crystal & space group & system & theory & remark & result & expt. \\
\hline
indium gallium telluride InGaTe$_{2}$ & - & 2D sheet & HSE03 & doubtful & ionization energy 5.63 eV & - \\
NaCrSe2 & R-3m & - & LDA & - & largest spin moment on one atom 2.952 μB & ordered moment = 2.36 μB (for Cr, powder neutron diffraction) \\